sX-LDA gives a freestanding sheet of Ge4SSe3 (space group No. 11) (3 layers) an ionisation energy of 5.17 eV.
HISS gives a neutral lithium-site vacancy (V_Li) in a sheet of Li2TeI6 (63-atom cell) a total spin moment ms of the cell of 1 μB and a largest local magnetic moment (spin contribution) of 0.059 μB.
r2SCAN+SOC gives the (11-20) surface of LaPdGaAl (space group R3m) (8.5 Å film) a density of electronic states g(E) within roughly 0.2 eV on either side of the Fermi level of 0.727 states/eV per atom.
DFT (PBEsol) predicts that Sn2Ga6Cu3Ca3Si (space group No. 5) has an atomic volume of 19.2 Å³ per atom.
DFT (r2SCAN) gives a neutral copper interstitial (Cu_i) in Al6Cu3Ru (space group No. 156) (40-atom cell) a density of electronic states g(E) within roughly 0.4 eV on either side of the Fermi level of 0.191 states/eV per atom.
DFT (r2SCAN) gives the (010) facet of CoBaO3 (space group No. 63) (9.6 Å film) a magnetization M of 0.60 μB/atom.
hybrid DFT (HSE06) gives substitutional copper on the rhodium site (Cu_Rh) (site 2 of 3) in AgRh4La2As3 (space group No. 21) (1 in 12) a ΔE_sub of 1.57 eV.
MS-B86bl gives substitutional phosphorus on the selenium site (P_Se) in In3Se2 (space group No. 166) (1 in 14) a density of electronic states g(E) within roughly 0.4 eV on either side of the Fermi level of 0.295 states/eV per atom.
DFT (r2SCAN) predicts that a neutral lanthanum-site vacancy (V_La) in Sn6ScLa (space group No. 123) (32-atom cell) has an average outward displacement of the defect's nearest neighbors of -0.172 angstrom and a largest displacement of a host atom of 0.194 angstrom.
DFT (r2SCAN) predicts that substitutional vanadium on the scandium site (14-fold site) in Sc4O (space group No. 15) (1 in 24) has a unit cell dimension a of 6.401 angstrom, a length of lattice vector b of 11.37 angstrom, a cell parameter along the c axis of 5.248 angstrom, a mean dopant-site bond length (CN = 2) of 2.156 angstrom and a ΔV_atom/V_atom of -1.592 %.
DFT (r2SCAN) gives substitutional silicon on the indium site (Si_In) in CsCl-type InRh (space group No. 221) (3.7% Si) a unit cell dimension a of 3.196 angstrom, a mean dopant-site bond length (CN = 8) of 2.586 angstrom and a ΔV_atom/V_atom of -0.718 %.
DFT (PBEsol) gives Ga3ZnSc3Ge2 (space group No. 189) a B0 of 91 GPa.